Computed values

At the MACE-MPA-0 (machine-learned potential) level, LaSc2N3 in P-3m1 (remark: without LO-TO splitting) shows a highest zone-center phonon frequency of 581 cm⁻¹.
At the DFT (PBE) level, LuCr2Fe2Ge2 in Pnnm shows a volume of 14 Å³ per atom.
At the DFT (PBEsol) level, PbSnZr2O6 in R3m shows a density of 6.910 g/cm³, a mean distance to the nearest neighbour of 2.086 Å, a lattice constant a of 5.877 Å, a lattice constant c of 14.56 Å and a mean distance from the Sn site to its 3 nearest neighbours of 2.241 Å.
According to HSE06@PBE, SnGe2N4 in R3m has a calculated smallest direct gap of 2.155 eV.
At the DFT-LDA level, ZrWC in Pm shows a calculated band gap of 0.0 eV.
According to r2SCAN0, Sc2InGaO6 in P-3m1 (-1% biaxial strain in the (0001) plane) has a calculated band gap of 5.1 eV.
According to DFT (PBE), ordered In0.5Ga0.5Se in I4/mcm (+0.8% uniaxial strain along [100]) has a volume of 28 Å³ per atom.
According to r2SCAN meta-GGA, Sc2CoRuO6 in C2/m has a density of states within about 0.2 eV of the Fermi level of 0.351 states/eV per atom, a spin polarisation near the Fermi level of -25.02 % and a largest spin moment on one atom of 2.514 μB.
At the DFT (PBE) level, Pb4GeSeTe4 in R3m shows a hole mass (harmonic mean over directions) of 0.179 m_e.
At the PBE+D3(BJ) level, In3GaN3Sb in Pmm2 shows a density of states within about 0.2 eV of the Fermi level of 0.135 states/eV per atom.
At the DFT-LDA level, TiS2 in P-3m1 (+0.75% uniaxial strain along [11-20]) (remark: doubtful) shows a density of states within about 0.2 eV of the Fermi level of 0.202 states/eV per atom.
According to DFT (PBE), LiFePO4 in Fdd2 has a largest spin moment on one atom of 3.585 μB and an energy relative to the Pnma structure of 51.51 meV/atom. In experiments on LiFePO4 (olivine, Pnma), the ordered moment is 3.8 μB (for Fe, neutron diffraction).
According to DFT-LDA, CSi5 in P3m1 has a volume of 16 Å³ per atom.
According to DFT (PBEsol), Ba3ZrTi2O9 in P4/mmm (remark: doubtful) has a hole mass (harmonic mean over directions) of 1.253 m_e.
According to PBEsol+D3(BJ), Au5HBr4 in I4/mmm (remark: doubtful: it includes the strain energy of another functional's geometry) has a formation energy of 0.1 eV per atom.
According to optB86b-vdW, Re3SnC in Pm-3m has a density of states within about 0.2 eV of the Fermi level of 1.064 states/eV per atom.
At the PBE+U level, MgMnVO4 in Cmcm shows a net magnetic moment of 0.6 μB per atom.
According to rVV10, Mg4ZrN4 in P-43m (+1% biaxial strain in the (001) plane) has a hole mass (harmonic mean over directions) of 1.250 m_e.
According to DFT (PBE), hcp Ag has a density of states within about 0.2 eV of the Fermi level of 0.292 states/eV per atom and a mean Fermi velocity of 13.21 10⁵ m/s.
According to DFT (PBEsol), Ho in P63/mmc has a net magnetic moment of 3.4 μB per atom. As measured, Ho (P63/mmc) has a saturation moment per atom of 10.34 μB (hcp, 0 K).
At the PBE+D3(BJ) level, CdCl2 in R-3m (+4.5% biaxial strain in the (0001) plane, other dimensions held) shows a lowest optical phonon at the zone centre (negative if imaginary) of 120.1 cm⁻¹, a mean electronic relative permittivity of 3.328, a long-wavelength refractive index (mean over directions) of 1.824 and a birefringence (extraordinary less ordinary index) of -0.218. Experimentally, unstrained CdCl2 (R-3m) has a refractive index of 1.714 (at 589 nm, least principal value).
According to r2SCAN meta-GGA, V3Pb in P63/mmc (-0.5% biaxial strain in the (0001) plane) has a lattice constant a of 5.701 Å, a lattice constant c of 4.543 Å, a density of 9.349 g/cm³, a mean distance to the nearest neighbour of 2.586 Å, a shortest distance from V to its first shell of neighbours of 2.496 Å and a longest distance from V to its first shell of neighbours of 3.205 Å.
According to SCAN, GaAlN2 in P3m1 has a calculated band gap of 3.5 eV.
According to SCAN, NbZrSnS6 in P3m1 has a density of states within about 0.2 eV of the Fermi level of 0.244 states/eV per atom.